Simulation summary

Task: estimate the harmonic transition-state theory on rev-vdW-DF2 result for the reaction Ni(CH2CHCH2)(CH2CCH2)* → Ni(CH2CHCH2)* + CH2CCH2* on Ni-terminated δ-Ni2Si(100) (axes b < a < c) (remark: this method missed its lab check on barriers).
Answer: log10 of the forward rate coefficient in s⁻¹ at 200 °C 8.4, log10 of the forward rate coefficient in s⁻¹ at 300 °C 9.1, log10 of the forward rate coefficient in s⁻¹ at 400 °C 9.6 and log10 of the reverse rate constant in s⁻¹ at 300 °C, per site at unit coverages 9.0

Task: estimate the transition-state theory with Eckart tunneling on PW6B95-D3(BJ)//ωB97X-D3(BJ) result for the abstraction reaction MoF₅ + CH₃ → MoF₄ + CH₃F in the gas phase (remark: not checked against measurements).
Answer: log₁₀ of the rate coefficient in cm³ molecule⁻¹ s⁻¹ at 100 °C in the high-pressure limit -14.6, log₁₀ of the rate coefficient in cm³ molecule⁻¹ s⁻¹ at 200 °C in the high-pressure limit -14.2, log₁₀ of the rate coefficient in cm³ molecule⁻¹ s⁻¹ at 300 °C in the high-pressure limit -13.9 and log₁₀ of the rate coefficient in cm³ molecule⁻¹ s⁻¹ at 400 °C in the high-pressure limit -13.6

Task: estimate the r2SCAN+rVV10 result for a full inhibitor layer of aniline (bound by aniline + OH* → C6H6N* + H2O) on a-InGaZnO₄ with a surface OH coverage of 6.9 per nm² (surface cell area 1.16 nm², 4.3 molecules nm⁻²) (remark: one patch of a glass that a learned potential made; sensitive to the site; the slab has a lower form).
Answer: slab HOMO energy vs. vacuum -4.80 eV and lowest unoccupied state of the slab, referenced to vacuum -4.15 eV

Q: What does ωB97M-V//ωB97X-D3(BJ) give for the gas-phase dissociative electron attachment e⁻ + BHCl → BCl⁻ + H (remark: not checked against measurements)?
A: The minimum energy thermochemically required for the reaction at 0 K is 2.73 eV.

Q: What does harmonic transition-state theory on RPBE//rev-vdW-DF2 give for the reaction of adsorbed Al(N(CH₃)₂)3 with adsorbed RhCl₃ to give adsorbed Al(N(CH₃)₂)3Cl and RhCl₂ on the Al/Rh-terminated (110) surface of RhAl (remark: only an estimate, as no saddle converged)?
A: The log10 of the forward rate constant in site⁻¹ s⁻¹ at 200 °C and unit coverages is 5.2, the log10 of the forward rate constant in site⁻¹ s⁻¹ at 300 °C and unit coverages is 6.3, the log10 of the forward rate constant in site⁻¹ s⁻¹ at 400 °C and unit coverages is 7.1 and the log10 of the reverse rate constant in s⁻¹ at 300 °C, per site at unit coverages is 5.8.

Task: estimate the transition-state theory on r2SCAN+rVV10 result for the etch step (*Si)2(*SiBr)SiBr + HBr(g) → (*Si)(*SiBr)SiBr2 + *SiH (HBr breaking the Si-Si back bond) on Si(100)-(2×1) surface with every surface dimer terminated by one Br per atom (1.18 nm² slab cell) (remark: this method missed its lab check on barriers; a higher saddle may lie on the way; other bonds change too).
Answer: base-10 logarithm of the forward rate per unoccupied site in s⁻¹, from the gas at 1 Torr, 25 °C -30.8, base-10 logarithm of the forward rate per unoccupied site in s⁻¹, from the gas at 1 Torr, 250 °C -16.5, base-10 logarithm of the forward rate per unoccupied site in s⁻¹, from the gas at 1 Torr, 600 °C -8.8, log10 of the rate constant (s⁻¹) from the adsorbed state at 25 °C -24.8 and log10 of the rate constant (s⁻¹) from the adsorbed state at 250 °C -9.3

Task: estimate the LC-ωPBE-D3(BJ)/SMD//B3LYP-D4 with no outer waters and a literature proton hydration energy result for the aqueous equilibrium [MoO2(C6H7O7)(OH)] ⇌ [MoO2(C6H6O7)(OH)]⁻ + H⁺ (ligand, in any protonation state: citrate) (remark: the same calculation in ωB97M-V/SMD missed its lab check; the method's mean absolute error on like measurements is 4.1 log units).
Answer: dissociation constant (pKa, 25 °C) -2.4

Task: estimate the r²SCAN result for an O atom (bonded to 2 Ga and 1 Zn; 3.09 Å from the defect) at an O vacancy holding one H (charge +1; as H on metal; the missing O was bonded to 3 Ga; nearest metals Ga at 2.0 Å, Ga at 2.4 Å, Ga at 2.5 Å, Ga at 3.1 Å and Zn at 3.5 Å) in amorphous GaZnO_x (Ga/Zn = 5/1) (remark: not checked against measurements; a learned potential made the glass; without the cell's charged background, about 0.2 eV higher per unit of positive charge; with the core hole its sign may differ).
Answer: initial-state O 1s core-level binding energy shift relative to the O average in the defect-free film -0.10 eV and initial-state oxygen 1s core-electron binding energy minus that of the same atom without the defect 0.10 eV

Q: What does binary-encounter-Bethe (BEB) theory on Hartree-Fock orbitals with an ωB97M-V threshold give for gaseous Bi(vinyl)3 (name: trivinylbismuth) (remark: not checked against measurements)?
A: The electron collisional ionisation rate coefficient in a Maxwellian plasma with kT_e = 2 eV is 9.1e-16 m³/s, the electron collisional ionisation rate coefficient in a Maxwellian plasma with kT_e = 3 eV is 6.1e-15 m³/s, the electron collisional ionisation rate coefficient in a Maxwellian plasma with kT_e = 5 eV is 3.4e-14 m³/s and the electron collisional ionisation rate coefficient in a Maxwellian plasma with kT_e = 10 eV is 1.5e-13 m³/s.

Q: What does r²SCAN give for an O atom (bonded to 1 In and 3 Zn; 3.69 Å from the defect) at interstitial H (charge +1; as a hydroxyl; nearest metals Zn at 2.4 Å, Zn at 2.6 Å, In at 2.6 Å, In at 2.8 Å and In at 3.0 Å) in amorphous InZnO_x (In/Zn = 1/1) (remark: not checked against measurements; a learned potential made the glass; without the cell's charged background, about 0.2 eV higher per unit of positive charge; with the core hole its sign may differ)?
A: The initial-state O 1s core-level binding energy shift relative to the O average in the defect-free film is 0.70 eV and the initial-state oxygen 1s core-electron binding energy minus that of the same atom without the defect is 0.28 eV.

Task: estimate the LAK on r2SCAN geometries result for an O atom (bonded to 2 In, 1 Ga and 1 Zn at 1.90 to 2.19 Å) in amorphous mixed oxide of indium, gallium and zinc in the atomic proportions 2:2:1 (undefected host, quenched structure no. 5) (remark: such values missed their lab check; a learned potential made the glass).
Answer: ¹⁷O C_Q 1.74 MHz

Q: What does RPBE ΔSCF on r2SCAN+rVV10 geometries give for an S atom (bonded to H and C, and to Ni of the surface) of intact adsorbed EtSH on clean (010) face of orthorhombic NiSi (Pnma, shortest axis b) (areal coverage of 0.89 per square nanometer) (remark: not checked against measurements; the thin slab distorts; the surface is metastable, as it has a lower form; at best metastable, as a reacted form is lower)?
A: The core-level S 2p3/2 binding-energy shift (relative to S bonded to H and C in gaseous EtSH, after adding the adsorbate-free surface's work function) is -0.89 eV.

Task: estimate the harmonic transition-state theory on optB88-vdW//rev-vdW-DF2 result for the decomposition of adsorbed Si(CH₃)₂(OC(CH₃)(CHC(CH₃)(O))) to adsorbed acetylacetonate and adsorbed Si(CH₃)₂ on Ru(0001) (acac: acetylacetonate) (remark: the same calculation in rev-vdW-DF2 missed its lab check on barriers).
Answer: log10 of the forward rate coefficient in s⁻¹ at 200 °C 8.2, log10 of the forward rate coefficient in s⁻¹ at 300 °C 9.1, log10 of the forward rate coefficient in s⁻¹ at 400 °C 9.7 and log10 of the reverse rate constant in s⁻¹ at 300 °C, per site at unit coverages 9.2

Task: estimate the scalar-relativistic r2SCAN result for the isolated neutral B–Au diatomic system (lowest-energy state found, classical scattering from the repulsive branch, B incident on Au at rest, as a function of laboratory energy) (remark: not checked against measurements).
Answer: nuclear stopping cross-section εn at an incident energy of 105 eV 27.0 eV Å², nuclear stopping cross-section εn at an incident energy of 316 eV 48.8 eV Å², nuclear stopping cross-section εn at an incident energy of 1055 eV 78.7 eV Å² and nuclear stopping cross-section εn at an incident energy of 3165 eV 107 eV Å²

Q: What does r2SCAN+rVV10 give for polar orthorhombic (Pca21) Hf₀.₅Zr₀.₅O₂ with Sr on 9.38% of the cation sites and compensating vacancies on 4.69% of the O sites (stress-free, Zr₁₅Hf₁₄Sr₃O₆₁ SQS supercell, one configuration)?
A: The effective number of nearest neighbors of Sr is 6.7, the mean Sr bond length is 2.468 Å, the effective number of nearest neighbors of Hf is 6.3, the mean Hf bond length is 2.116 Å, the effective number of nearest neighbors of Zr is 6.3 and the mean Zr bond length is 2.135 Å.

Task: estimate the a collision-limit estimate on PBE0-D3(BJ) result for the gas-phase reaction AsMe2(SH) → AsMe2 + SH (remark: not checked against measurements).
Answer: log₁₀ of the upper-bound high-pressure-limit rate coefficient in s⁻¹ at 200 °C -12.3, log₁₀ of the upper-bound high-pressure-limit rate coefficient in s⁻¹ at 300 °C -7.1 and log₁₀ of the upper-bound high-pressure-limit rate coefficient in s⁻¹ at 400 °C -3.5